Calculated properties

Crystal; Case; Theory; Remark; Common logarithm of an upper bound on the high-pressure-limit rate constant in s⁻¹ at 200 °C; Common logarithm of an upper bound on the high-pressure-limit rate constant in s⁻¹ at 300 °C; Common logarithm of an upper bound on the high-pressure-limit rate constant in s⁻¹ at 400 °C
gas-phase reaction SiH2(NHtBu)2 → SiH2(NHtBu) + NHtBu; -; a collision-limit estimate on ωB97M-V//PBE0-D3(BJ); not checked against measurements; -26.1; -17.8; -12.0
gas-phase reaction RhCp(CO)(N2) → RhCp(CO) + N2; -; a collision-limit estimate on ωB97M(2)//PBE0-D3(BJ); "not checked against measurements; a ground state's spin is unsure"; 5.1; 7.2; 8.8
gas-phase reaction Ta(NEt)(OiPr)3 → Ta(NEt)(OiPr)2 + OiPr; -; a collision-limit estimate on PBE0-D3(BJ); not checked against measurements; -30.6; -21.5; -15.2
gas-phase reaction InCl2(OAc) → InCl2 + OAc; -; a collision-limit estimate on PBE0-D3(BJ); not checked against measurements; -21.1; -14.0; -9.0
gas-phase reaction [MoH4]2 → 2 MoH4; -; a collision-limit estimate on ωB97M-V//PBE0-D3(BJ); "not checked against measurements; spin-contaminated"; -4.4; -0.8; 1.7
gas-phase reaction MoF5I → MoF5 + I; -; a collision-limit estimate on PBE0-D3(BJ); not checked against measurements; 10.6; 11.7; 12.5
the gas-phase reaction Ga(NH2)(NMe2)2 → Ga(NMe2)2 + NH2; -; a collision-limit estimate on PBE0-D3(BJ); not checked against measurements; -20.8; -14.0; -9.2
the gas-phase reaction InMe(OH)2 → In(OH)2 + Me; -; a collision-limit estimate on CCSD(T)//PBE0-D3(BJ); not checked against measurements; -11.4; -6.3; -2.8
gas-phase reaction TaF5(thf) → TaF5 + THF; thf: tetrahydrofuran; a collision-limit estimate on ωB97M(2)//PBE0-D3(BJ); not checked against measurements; 4.3; 6.7; 8.4
gas-phase reaction Mn(iPr-amd)2 → Mn(iPr-amd) + iPr-amd; iPr-amd: N,N'-diisopropylacetamidinato; a collision-limit estimate on PBE0-D3(BJ); not checked against measurements; -21.9; -14.4; -9.2
the gas-phase reaction SiMe3(NEtMe) → SiMe3 + NEtMe; -; a collision-limit estimate on ωB97M(2)//PBE0-D3(BJ); not checked against measurements; -24.5; -16.8; -11.4
gas-phase reaction SiCl3I → SiCl3 + I; -; a collision-limit estimate on CCSD(T)//PBE0-D3(BJ); not checked against measurements; -16.2; -10.4; -6.4
gas-phase reaction Ir(thd)(CO)2 → Ir(thd)(CO) + CO; thd: 2,2,6,6-tetramethyl-3,5-heptanedionato; a collision-limit estimate on r2SCAN-D4//PBE0-D3(BJ); not checked against measurements; -15.8; -9.8; -5.6
the gas-phase reaction SiI2 → SiI + I; -; a collision-limit estimate on r2SCAN-D4//PBE0-D3(BJ); not checked against measurements; -14.1; -8.9; -5.2
gas-phase reaction [FeCl2]2 → 2 FeCl2; -; a collision-limit estimate on PBE0-D3(BJ); "not checked against measurements; a ground state's spin is unsure"; 3.0; 5.7; 7.5
the gas-phase reaction Mg(SiMe3)Cl → MgCl + SiMe3; -; a collision-limit estimate on PBE0-D3(BJ); not checked against measurements; -6.7; -2.4; 0.7